DFT results

With PBEsol, we obtain for diffusion of the pair of substitutional S and a vacancy on Al sites along the (112)[1-10] symmetric tilt grain boundary in θ-CuAl2 (remark: not checked against measurements; the defect's lowest form includes an antisite, and might come apart) an E_segr vs the same defect in bulk CuAl2 (<0 = bound) of -1.10 eV.